Simulation summary

compound, case, theory, remark, "ΔE_B(O 1s, initial state) with respect to the pristine-film O average [eV]", change in the atom's initial-state O 1s binding energy on introducing the defect [eV]
amorphous InGaZnO4, "O atom (bonded to 1 Ga and 3 Zn; to 1 Ga and 2 Zn without the defect; 1.67 Å from the defect) at an O vacancy (charge +2; the missing O was bonded to 1 In and 3 Zn; nearest metals Zn at 2.0 Å, Zn at 2.1 Å, In at 2.3 Å, Zn at 2.6 Å and In at 3.2 Å)", DFT (r2SCAN), "not checked against measurements; a learned potential made the glass; without the cell's charged background, about 0.2 eV higher per unit of positive charge; with the core hole its sign may differ", 0.26, 0.83